Within transition-state theory on rev-vdW-DF2//r2SCAN+rVV10 (no better than guessing on published processes), the initial uptake of MoOCl4 after the inhibitor acetylacetone (enol) (100 Pa; a full layer wherever it stays) on bare TiN(100) vs. amorphous SiO2 (4.1 OH nm⁻²) (precursor pressure at the surface 10 Pa) (remark: this method missed its lab check on sticking probabilities; first steps on ideal surfaces, not a film's selectivity; one patch of a glass that a learned potential made; the slab has a lower form; this approach missed its lab check on selectivity; uptake on TiN(100) may be too high) is found to have a decades of uptake selectivity, TiN(100) over SiO2, at 250 °C of 2.3.